Within PBE, CdMnS2 in Pmn21 is found to have a cell volume per atom of 24 A^3/atom.
Mo$_2$ZrS$_6$ in Cm was studied in PBE+D3(BJ), where its mean spacing of neighbouring layers equals 5.823 Å.
ordered Sn$_{0.1}$Si$_{0.4}$Ge$_{0.5}$ in I$\bar{4}$ was studied in LDA, where its computed largest energy gap near the Fermi level equals 0.477 eV and its computed occupied-unoccupied gap equals 0.477 eV.
Within PBEsol, a (110) slab of MoN in I4/mmm (d$_{slab}$ = 4.0 Å) is found to have a surface energy of 1.7 J/m^2.
Within PBEsol, a (100) slab of ordered PtGe$_{0.5}$Si$_{0.5}$ in Pmn2$_1$ (d$_{slab}$ = 7.3 Å) is found to have a surface energy of 1.5 J/m^2.
A neutral Al vacancy (next to 3 As and 1 P) in Al4PAs3 in Amm2 (64-atom cell, from the pure elements) was studied in MACE-MPA-0 (machine-learned potential), where its formation energy E$_f$ equals 3.4 eV.
ZnCdSeTe in R3m was studied in HSE06@PBE, where its computed minimum direct band gap equals 1.389 eV.
Within PBE+D3(BJ), a sheet of tetragonal FeTe in P4/nmm (1 layer) is found to have a formation energy of 0.1 eV per atom.
Within PBE+SOC, a (110)-cut slab of RhMg (~11 Å thick) is found to have a DOS near E$_F$ (about ±0.2 eV) of 0.827 states/eV per atom.
Within PBEsol, a substitutional lead impurity at the indium site (Pb$_\text{In}$) in a sheet of InTe (5.56% Pb doping) (remark: doubtful) is found to have a net spin magnetic moment per cell of 0.500 Bohr magnetons and a highest spin moment of any atom of 0.044 Bohr magnetons.
Within CHGNet 0.3.0+D3(BJ) (machine-learned potential), a two-dimensional (2D) nanosheet of ordered W$_{0.5}$Mo$_{0.5}$S$_2$ in Pmmn (1 monolayer) is found to have a cleaving energy of 0.5 J/m^2.
The (100) surface of Y2Sc3N5 in C2/m (14.3 Å film) was studied in PET-MAD-S 1.6 (machine-learned potential), where its surface energy equals 3.2 J/m^2.
A (001) slab of ordered Hf$_{0.5}$Ti$_{0.5}$N in Pmmn (d$_{slab}$ = 12.5 Å) was studied in PBE, where its mean nearest-neighbor separation equals 2.144 Å, its film thickness (nucleus to nucleus) equals 10.65 Å and its shortest nearest-neighbor distance equals 2.068 Å.
Within PBE+D3(BJ), a two-dimensional (2D) nanosheet of HfTe$_2$ in P$\bar{3}$m1 (2L) is found to have a work function φ of 4.8 eV.
Within PBEsol, a (100) slab of epsilon-SnCu$_3$ in Pmmn (d$_{slab}$ = 8.5 Å) is found to have a DOS near E$_F$ (about ±0.2 eV) of 0.312 states/eV per atom.
Al$_4$Tl$_4$P$_4$SbAs$_3$ in P3m1 was studied in PBE, where its formation energy equals -0.1 eV per atom.
A (001) slab of low cristobalite (SiO$_2$) (d$_{slab}$ = 7.0 Å) was studied in HSE06@PBE, where its EA equals 4.0 eV. When SiO2 (phase not stated) is measured, the electron affinity is 0.9 eV.
Within PBEsol, W$_2$AgLaO$_8$ in C2/m is found to have a formation energy of -2.3 eV per atom.
Within LDA, a (100) slab of Ni$_2$LuB$_2$C in I4/mmm (d$_{slab}$ = 3.4 Å) is found to have a DOS near E$_F$ (about ±0.2 eV) of 0.500 states/eV per atom.
A sheet of MoReS4 in C2/m (2 layers) was studied in r2SCAN+rVV10, where its work function φ equals 4.6 eV.
The (010) surface of HfNiGeSi in P21/m (5.5 Å film) was studied in LDA, where its computed bandgap energy equals 0.0 eV.
The (100) surface of In2GaAs2Sb in Imm2 (4.3 Å film) was studied in PBEsol, where its surface energy equals 0.5 J/m^2.
Within PBEsol, 2H-WS$_2$ in P6$_3$/mmc (remark: doubtful: it includes the strain energy of another functional's geometry) is found to have a formation energy of -1.0 eV per atom. As measured, it has a formation enthalpy of -62 kcal/mol (298 K).
Within PBEsol, Ta$_2$ScYO$_8$ in P2 is found to have a ScTaO$_4$–YTaO$_4$ mixing energy (P2/c endmembers as reference) of 21.51 meV/atom.
Within TPSS, xenotime-type ScPO$_4$ (remark: doubtful) is found to have a harmonic average of the effective mass of holes over crystal directions of 2.478 m₀.
Within PBEsol+D3, a (110) slab of cubic BAs in F$\bar{4}$3m (d$_{slab}$ = 10.1 Å) (remark: doubtful: it includes the strain energy of another functional's geometry) is found to have a surface energy of 2.0 J/m^2.
Within PBEsol, the (11-20) surface of MnZnTe2 in R3m (8.7 Å film) (remark: not the ground state) is found to have a surface energy of 0.3 J/m^2.
Within PBEsol, a two-dimensional (2D) nanosheet of Bi$_5$SbTe$_8$Se is found to have a formation energy of -0.2 eV per atom.
Within SevenNet-l3i5 (machine-learned potential), AlInO$_3$ in R3c (remark: without LO-TO splitting) is found to have a highest phonon wavenumber at q = 0 (without LO–TO splitting) of 669 cm-1.
ordered Hf$_{0.5}$Ti$_{0.5}$O$_2$ in I4$_1$/a was studied in PBE0 (remark: doubtful: it includes the strain energy of another functional's geometry), where its HfO$_2$–TiO$_2$ mixing energy (P42/nmc endmembers as reference) equals -69.94 meV/atom.
A substitutional tin impurity at the titanium site (Sn$_\text{Ti}$) in AlTi$_2$N in P6$_3$/mmc (1 out of 16) was studied in PBE (remark: doubtful: it includes the strain energy of another functional's geometry), where its substitution energy equals 4.3 eV.
A sheet of MoS2 was studied in PBEsol, where its lattice parameter a equals 3.141 Å and its thickness between the outermost atoms equals 3.118 Å.